{"compound": "Ba4MgZn3Al2", "space_group": "Cm, no. 8", "method": "HSE06 hybrid DFT", "calculated bandgap [eV]": 0.0}
{"compound": "K2MoF5", "space_group": "P4/mmm, no. 123", "method": "DSH", "remark": "not the ground state", "calculated bandgap [eV]": 7.5}
{"compound": "PdNiAgIn2", "space_group": "P3m1, no. 156", "system": "under 8 GPa pressure", "method": "LAK", "calculated bandgap [eV]": 0.0}
{"compound": "TaNbCuNi", "space_group": "P4mm, no. 99", "method": "r2SCAN meta-GGA", "crystal density [g cm⁻³]": 11.22, "average distance from each atom to its closest neighbor [Å]": 2.597, "lattice constant a [Å]": 3.152, "c lattice constant [Å]": 5.901, "average distance from the Cu site to its 9 nearest neighbors [Å]": 2.612}
{"compound": "Sc2Al3AgSe8", "space_group": "Imm2, no. 44", "method": "SCAN+rVV10", "electron effective mass [mₑ]": 0.18}
{"compound": "Ti3Ir2Ga3", "space_group": "P-62m", "method": "DFT (PBEsol)", "electronic DOS in a window of about ±0.2 eV centered on the Fermi energy [states/eV per atom]": 0.426, "Hill-averaged shear modulus GH [GPa]": 77.18, "polycrystalline Young's modulus (Hill) [GPa]": 200.1, "C11 [GPa]": 250.4, "C12 [GPa]": 136.9, "C13 [GPa]": 103.1}
{"compound": "ZnIn4N4S", "space_group": "R3m", "method": "PET-OMat-S (machine-learned potential)", "Hill-averaged shear modulus GH [GPa]": 42.95, "polycrystalline Young's modulus (Hill) [GPa]": 113.7, "C11 [GPa]": 187.3, "C12 [GPa]": 76.38, "C13 [GPa]": 59.87, "C33 [GPa]": 198.7}
{"compound": "GaAl2P3", "space_group": "I-4m2, no. 119", "system": "biaxially strained by +2% in the (001) plane", "method": "GFN1-xTB (tight binding)", "atomic volume [Å³/atom]": 22}
{"compound": "RuPt2", "space_group": "P-3m1, no. 164", "method": "LAK", "electronic DOS in a window of about ±0.2 eV centered on the Fermi energy [states/eV per atom]": 1.314, "mean magnitude of the group velocity on the Fermi surface [10⁵ m/s]": 3.963}
{"compound": "Cs2AuCdI", "space_group": "P4/nmm, no. 129", "system": "under 8 GPa pressure", "method": "DFT (PBEsol)", "remark": "without LO-TO splitting", "ω_max(Γ) [1/cm]": 144}
{"compound": "Na8SeS3", "space_group": "Pm-3m", "method": "PBEsol+D3(BJ)", "remark": "doubtful: it includes the strain energy of another functional's geometry", "energy of mixing ΔE_mix (reference states: Na2S and Na2Se, both in space group Fm-3m) [meV per atom]": 3.134}
{"compound": "HfRh2Ni", "space_group": "P4/mmm, no. 123", "method": "r2SCAN meta-GGA", "ΔEf [eV atom⁻¹]": -0.7}
{"compound": "Cd2ICl5", "space_group": "C2, no. 5", "method": "HSE06 hybrid DFT", "calculated bandgap [eV]": 3.6}
{"compound": "AsSeCl", "space_group": "P3m1, no. 156", "system": "under 3 GPa pressure", "method": "HSE06+D3", "lowest Γ-point phonon frequency excluding acoustic modes (imaginary reported as negative) [1/cm]": 107.6}
{"compound": "Sc2TeS", "space_group": "R3m, no. 160", "system": "biaxially strained by -2% in the (11-20) plane", "method": "DFT (PBEsol)", "atomic volume [Å³/atom]": 20}
{"compound": "SrSiN2", "space_group": "I-42d, no. 122", "method": "AFQMC", "crystal binding energy relative to isolated atoms [eV atom⁻¹]": 5.349}
{"compound": "Tl3H2F", "space_group": "I4/mmm, no. 139", "system": "cell parameters taken from K3H2F", "method": "TPSS", "electronic DOS in a window of about ±0.2 eV centered on the Fermi energy [states/eV per atom]": 0.112}
{"compound": "Nb2RuN", "space_group": "P-6m2, no. 187", "method": "HSE06 hybrid DFT", "lowest Γ-point phonon frequency excluding acoustic modes (imaginary reported as negative) [1/cm]": -162.8}
{"compound": "Ba2CN2BrI", "space_group": "Cm", "system": "at 1.5 GPa", "method": "r2SCAN meta-GGA", "static dielectric constant": 8}
{"compound": "Zr3Ti3Ge2P", "space_group": "P-62m, no. 189", "method": "r2SCAN meta-GGA", "remark": "without LO-TO splitting", "ω_max(Γ) [1/cm]": 420}
{"compound": "Zn2Hg2SeTe3", "space_group": "P3m1", "method": "MACE-MPA-0 (machine-learned potential)", "ΔEf [eV atom⁻¹]": -0.3}
{"compound": "Ti2V3C4", "space_group": "C2/m", "method": "DFT (PBEsol)", "ΔEf [eV atom⁻¹]": -0.7}
{"compound": "Zr2AuGa", "space_group": "Pmm2, no. 25", "method": "DFT (PBEsol)", "atomic volume [Å³/atom]": 19}
{"compound": "AuInTe4", "space_group": "C2/m, no. 12", "system": "biaxially strained by +3% in the (001) plane", "method": "HSE06 hybrid DFT", "remark": "doubtful: the cell's symmetry or starting geometry may have kept it from a lower structure", "lowest Γ-point phonon frequency excluding acoustic modes (imaginary reported as negative) [1/cm]": -69.76}